bare MgO(100) surface, surface Mg atom (bonded to 5 O, and to F of the adsorbate; 2.2 Å below the adsorbate-free surface's top heavy atom) beside reacted F2 (split into 2 × F (on Mg)), coverage 0.71 per nm² by PBEsol ΔSCF on r2SCAN+rVV10 geometries (remark: its lab check passed, but had no case like this; its calibration, in a metal, may not carry over; other products may be lower) => Mg 2p3/2 XPS binding energy referred to the vacuum level of the surface before adsorption and calibrated to a single measured peak 53.13 eV